Calculated properties

compound  system  theory  remark  result
one Mg atom on free-standing monolayer 1T-HfSe2 with one Se vacancy in the upper face  -  r2SCAN+rVV10  not checked against measurements; may not be converged  E_b(top→bottom) through the sheet, referenced to the landing site 2.69 eV; through-sheet diffusion barrier from below, starting at the landing site 1.81 eV
amorphous In-Ga-O with In:Ga = 1:2  O vacancy (charge +1; the missing O was bonded to 3 Ga; nearest metals Ga at 1.8 Å, Ga at 2.0 Å, Ga at 2.2 Å, In at 3.3 Å and Ga at 3.4 Å)  HSE06  not checked against measurements; a learned potential made the glass  relative energy E_rel (zero at the mean of the two neighboring charge states, positive for a never-stable form) 1.09 eV
amorphous SiO₂ surface with an OH density of 4.1 nm⁻²  reaction O-H* + MoCl5 → O-MoCl4* + HCl at a full inhibitor layer of CF3COOH (bound by CF3COOH + OH* → C2O2F3* + H2O; 3.4 per nm²), 1.45 nm² periodic slab, gas held at 10 Pa  transition-state theory on HSE06-D3(BJ)//r2SCAN+rVV10  not checked against measurements; a higher saddle may lie on the way; one patch of a glass that a learned potential made; the slab has a lower form; with estimated vibrations  decadic logarithm of the rate coefficient in s⁻¹ for reaction out of the adsorbed state at 400 °C -6.5
amorphous Al₂O₃/monolayer WSe₂ stack  mean line of the regular O atoms inside the amorphous Al2O3 in a stack  HSE06 ΔSCF on HSE06+D3(BJ) geometries  one small model of the interface  core-level O 1s binding energy (from the valence band maximum of monolayer WSe2, calibrated to one measured line) 530.81 eV